Formula & Case & Functional & Electron affinity [eV] \\
\hline
germanium monotelluride & 2D form & rSCAN & 3.36 \\
ordered Cd0.5Zn0.5Cl2 & 2D form, on the lattice of MgZnCl4 & r²SCAN+D3(BJ) & 2.95 \\